formula; case; functional; Br kinetic energy perpendicular to the surface at 14.8 fs [eV]; Br kinetic energy perpendicular to the surface at 28.3 fs [eV]; Br kinetic energy perpendicular to the surface at 44.8 fs [eV]; Br kinetic energy perpendicular to the surface at 61.3 fs [eV]; Br kinetic energy perpendicular to the surface at 79.3 fs [eV]
β-Si3N4(0001) with 6.0 NH2 and 6.0 NH per nm², then modified (NH2 replaced by Br: 0.7 per nm²); recoil ejection of Br from the surface, kick along the outward normal to the Br atom, which has 1 Br-Si bond to the surface and lies 0.28 Å below the highest atom, 1.50 nm² cell at 0 K, one trajectory after a recoil of 6.064 eV; r2SCAN molecular dynamics; 5.37; 4.55; 3.80; 3.33; 3.00